DFT results

| Crystal | System | Method | Remark | Charge state stable throughout the band gap of Si0.25Ge0.75 [e] |
|---|---|---|---|---|
| an O vacancy near the interface of SiO2 on relaxed Si0.25Ge0.75(001) | 1.5 Å into the amorphous SiO2 from interface 1, at a site bonded to 2 Si | TASK | one site in one model; shallow levels aren't counted | 0.00 |